Calculated properties

crystal, system, theory, remark, result
C5H4Me adsorbate layer on the (111) facet of Ir, supercell area of 1.03 nm², RPBE//rev-vdW-DF2, not checked against measurements, "E_f per adsorbate at 1.0 nm⁻² (average, referenced to CH₄(g) and H₂(g)) 6.41 eV; E_f per adsorbate at 1.9 nm⁻² (average, referenced to CH₄(g) and H₂(g)) 6.65 eV; E_f per adsorbate at 2.9 nm⁻² (average, referenced to CH₄(g) and H₂(g)) 7.17 eV"
CH₃O adsorbed on Al/Co-terminated CoAl(110), supercell area of 0.91 nm², optB88-vdW//rev-vdW-DF2, not checked against measurements, "adlayer formation energy per adsorbate at 1.1 nm⁻², from CH₄(g), H₂O(g) and H₂(g) -0.08 eV; adlayer formation energy per adsorbate at 2.2 nm⁻², from CH₄(g), H₂O(g) and H₂(g) -0.10 eV; adlayer formation energy per adsorbate at 4.4 nm⁻², from CH₄(g), H₂O(g) and H₂(g) -0.07 eV; adlayer formation energy per adsorbate at 6.6 nm⁻², from CH₄(g), H₂O(g) and H₂(g) 0.01 eV; adlayer formation energy per adsorbate at 7.7 nm⁻², from CH₄(g), H₂O(g) and H₂(g) 0.05 eV; adlayer formation energy per adsorbate at 8.8 nm⁻², from CH₄(g), H₂O(g) and H₂(g) 0.10 eV"